Computed values

PBE0-D3(BJ) predicts that the gas-phase reaction W(NtBu)2(NEtMe)2 → W(NtBu)2(NEtMe) + NEtMe has a d(W-N) to the leaving ligand in the reactant of 1.961 Å, a total Wiberg-Mayer bond index to the leaving ligand of 0.90, a relaxed force constant of the breaking bond of 374 N/m, a net Bader charge on the leaving group in the reactant of -0.49 e and an electronic dissociation energy to unrelaxed fragments of 378 kJ/mol.
PBE0-D3(BJ) gives the gas-phase reaction WCl5(NHtBu) → WCl5 + NHtBu a d(W-N) to the leaving ligand in the reactant of 1.925 Å, a total Wiberg-Mayer bond index to the leaving ligand of 1.18, a relaxed force constant of the breaking bond of 346 N/m, a net Bader charge on the leaving group in the reactant of -0.19 e and an electronic dissociation energy to unrelaxed fragments of 342 kJ/mol.
PBE0-D3(BJ) gives the gas-phase reaction W(CO)5(NMe3) → W(CO)5 + NMe3 a d(W-N) to the leaving ligand in the reactant of 2.379 Å, a total Wiberg-Mayer bond index to the leaving ligand of 0.27, a relaxed force constant of the breaking bond of 104 N/m, a net Bader charge on the leaving group in the reactant of 0.10 e and an electronic dissociation energy to unrelaxed fragments of 165 kJ/mol.